Q: What does r2SCAN give for Mo replacing Hf (MoHf) in m-hafnium(IV) oxide (spin magnetic moments of 1 and 2 μB in charge states +1 and 0, respectively) (remark: this method missed its lab check)?
A: The transition level above valence band (+1/0) is 2.02 eV and the transition level below conduction band (+1/0) is 2.57 eV.

Task: estimate the r2SCAN+rVV10 result for the reaction [C4H9O3P]H* + Hf(MeCp)2Me(OMe) → [C4H9O3P]Hf(MeCp)2(OMe)* + CH4 (Hf(MeCp)2Me(OMe) = methoxo(methyl)bis(methylcyclopentadienyl)hafnium) at a full inhibitor layer of butylphosphonic acid (bound by BuPO3H2 + OH* → PC4H10O3* + H2O; 3.4 per nm²) on amorphous SiO2 film surface with an areal OH density of 4.1/nm² (A = 1.45 nm² per cell) (remark: one patch of a glass that a learned potential made; the slab has a lower form).
Answer: reacting H-C distance at the transition state 2.07 Å, reacting Hf-O distance at the transition state 3.12 Å, reacting O-H distance at the transition state 0.98 Å and reacting Hf-C distance at the transition state 2.32 Å

Q: What does r2SCAN give for an In atom (bonded to 6 O; 3.74 Å from the defect) at interstitial H (charge -1; as H on metal; nearest metals Ga at 1.7 Å, Zn at 1.8 Å, Ga at 2.9 Å, Zn at 2.9 Å and Ga at 3.2 Å) in am-InGaZnO4 (remark: such values missed their lab check, which had only other elements; a learned potential made the glass; usually not the lowest form at this charge)?
A: The quadrupole coupling C_Q of ¹¹⁵In is 204 MHz and the field-gradient asymmetry η is 0.03.

Task: estimate the transition-state theory on rev-vdW-DF2//r2SCAN+rVV10 result for the reaction [C5H7O2]* + Hf(NMe2)4 → NMe2* + [C5H7O2]Hf(NMe2)3 (Hf(NMe2)4 = tetrakis(dimethylamido)hafnium) at a full inhibitor layer of acetylacetone (enol) (bound by Hacac + NH2* → C5H7O2* + NH3; 3.4 per nm²) on amorphous Si3N4 with 4.3 NH2 and 4.3 NH per nm² (1.16 nm² cell, gas at 10 Pa) (remark: not checked against measurements; from a constrained structure, not a true saddle; its edge-sharing tetrahedra may be unusually reactive; one patch of a glass that a learned potential made; other bonds change too; the final products' energy is unknown; the slab has a lower form; with estimated vibrations).
Answer: log10 of the net rate per site in s⁻¹, ignoring competing reactions (150 °C) -64.0, log10 of the net rate per site in s⁻¹, ignoring competing reactions (250 °C) -53.0 and log10 of the net rate per site in s⁻¹, ignoring competing reactions (350 °C) -45.6